## columbite-type tin dioxide
DFT (r2SCAN) results
maximum first-shell bond length around tin: 2.107 Å

## CdPtSn2O6 (space group Cmmm, no. 65), at 1.5 GPa
DFT (r2SCAN) results
maximum first-shell bond length around tin: 2.080 Å
ΔV/V: -0.817 %

## SnGe (space group Pmma, no. 51), at 2 GPa
DFT (r2SCAN) results
maximum first-shell bond length around tin: 2.756 Å
ΔV/V: -3.393 %

## ottemannite Sn2S3 (space group Pnma)
r2SCAN+rVV10 results
maximum first-shell bond length around tin: 3.407 Å

## Sn2GeSi (space group Pmm2, no. 25)
DFT (r2SCAN) results
maximum first-shell bond length around tin: 2.774 Å

## Sn3Pb2Si3 (space group Amm2, no. 38), at 1 GPa
DFT (r2SCAN) results
maximum first-shell bond length around tin: 2.894 Å
ΔV/V: -1.981 %

## Si2GeSn (space group Fmm2, no. 42), at 3 GPa
DFT (r2SCAN) results
maximum first-shell bond length around tin: 2.592 Å
ΔV/V: -4.022 %

## alpha-WSnO4, +1.5% biaxial strain in the (100) plane
hybrid DFT (HSE06) results
maximum first-shell bond length around tin: 2.383 Å
strain perpendicular to the (100) plane: -0.760 %

## Cu3Ti-type Cu3Sn, +1.6% biaxial strain in the (001) plane
DFT (r2SCAN) results
maximum first-shell bond length around tin: 2.787 Å
strain perpendicular to the (001) plane: -2.167 %

## SnSi2 (space group Imma, no. 74)
DFT (r2SCAN) results
maximum first-shell bond length around tin: 2.754 Å

## In2SnBi2 (space group C2/m, no. 12), -0.5% biaxial strain in the (100) plane
DFT (r2SCAN) results
maximum first-shell bond length around tin: 3.821 Å
strain perpendicular to the (100) plane: 0.521 %

## HfSn2 (space group Cmcm), -0.75% biaxial strain in the (001) plane
DFT (r2SCAN) results
maximum first-shell bond length around tin: 3.561 Å
strain perpendicular to the (001) plane: 0.686 %

## CsSnF2Br (space group Cm, no. 8), +1.5% uniaxial strain along [010]
DFT (PBEsol) results
maximum first-shell bond length around tin: 2.059 Å
average transverse strain: -0.230 %

## TiV2Co6Sn3 (space group Immm)
DFT (r2SCAN) results
maximum first-shell bond length around tin: 2.614 Å

## SnSi3 (space group Cmcm)
DFT (r2SCAN) results
maximum first-shell bond length around tin: 2.677 Å

## Sn2ZrF8 (space group C2/m), +2.4% biaxial strain in the (001) plane
rVV10 results
maximum first-shell bond length around tin: 2.498 Å
strain perpendicular to the (001) plane: -3.244 %

## SnSi5 (space group Imm2, no. 44), -4.5% uniaxial strain along [001]
DFT (PBEsol) results
maximum first-shell bond length around tin: 2.577 Å
average transverse strain: 1.432 %

## Sb2SnSe5 (space group P1, no. 1), -1.6% biaxial strain in the (001) plane
r2SCAN+D3(BJ) results
maximum first-shell bond length around tin: 2.564 Å
strain perpendicular to the (001) plane: 1.198 %

## In4SnO8 (space group C2/m), -1.6% uniaxial strain along [001]
DFT (r2SCAN) results
maximum first-shell bond length around tin: 2.129 Å
average transverse strain: 0.866 %

## SnGe5P6 (space group Cm, no. 8), at 3 GPa
r2SCAN+D3(BJ) results
maximum first-shell bond length around tin: 2.587 Å
ΔV/V: -6.526 %

## Cd2Sn2AsSb3 (space group C2, no. 5), -1.5% uniaxial strain along [100]
DFT (r2SCAN) results
maximum first-shell bond length around tin: 2.837 Å
average transverse strain: 0.480 %

## Cd2Sn2As2BiSb (space group C2, no. 5), at 0.5 GPa
DFT (r2SCAN) results
maximum first-shell bond length around tin: 2.874 Å
ΔV/V: -1.091 %

## tin(II) bromide (space group C2/m, no. 12), +1.5% uniaxial strain along [100]
r2SCAN+rVV10 results
maximum first-shell bond length around tin: 3.048 Å

## Sn3Si6C (space group Imm2, no. 44)
DFT (r2SCAN) results
maximum first-shell bond length around tin: 2.566 Å

## Ba2Sn3O8 (space group C2/m), -1.5% biaxial strain in the (001) plane
hybrid DFT (HSE06) results
maximum first-shell bond length around tin: 2.178 Å
strain perpendicular to the (001) plane: 1.520 %

## Si2CSn (space group Fmm2, no. 42), +3% biaxial strain in the (010) plane
DFT (r2SCAN) results
maximum first-shell bond length around tin: 2.281 Å
strain perpendicular to the (010) plane: -1.607 %

## Ca2SnTe3 (space group Immm, no. 71), +2% uniaxial strain along [010]
DFT (r2SCAN) results
maximum first-shell bond length around tin: 3.256 Å
average transverse strain: -0.216 %